With DFT-r2SCAN, we obtain for orthorhombic Cu$_{5}$Zn$_{7}$Ga (space group Imm2, No. 44) an electrons per atom (filled shells, Cu 3d) of 9.8, a band centre from the Fermi level (filled shells, Cu 3d) of -3.70 eV, an electrons per atom (filled shells, Zn 3d) of 10, a band centre from the Fermi level (filled shells, Zn 3d) of -7.86 eV, an electrons per atom (filled shells, Ga 4s) of 1.5 and a band centre from the Fermi level (filled shells, Ga 4s) of -6.58 eV.

With r²SCAN+rVV10, we obtain for monoclinic TlCdCl$_{2}$F (space group P2$_{1}$/m, No. 11) an electrons per atom (filled shells, Cl 3p) of 5.6, a band centre from the valence band top (filled shells, Cl 3p) of -1.85 eV, an electrons per atom (filled shells, F 2p) of 5.7 and a band centre from the valence band top (filled shells, F 2p) of -2.69 eV.

With DFT-r2SCAN, we obtain for TlTi2(PO4)3 (space group R-3c) an electrons per atom (filled shells, Tl 6s) of 2.0, a band centre from the valence band top (filled shells, Tl 6s) of -1.80 eV, an electrons per atom (filled shells, Tl 6p) of 0.4, a band centre from the valence band top (filled shells, Tl 6p) of -3.14 eV, an electrons per atom (filled shells, Ti 3d) of 1.9 and a band centre from the valence band top (filled shells, Ti 3d) of -4.07 eV.

With r²SCAN+rVV10, we obtain for triclinic barium silver thorium bromide BaAg₂ThBr₈ (space group #2) an electrons per atom (filled shells, Ag 4d) of 9.9, a band centre from the valence band top (filled shells, Ag 4d) of -2.31 eV, an electrons per atom (filled shells, Ba 5p) of 6.0, a band centre from the valence band top (filled shells, Ba 5p) of -12.36 eV, an electrons per atom (filled shells, Th 6d) of 2.1 and an electrons per atom (filled shells, Th 5f) of 0.6.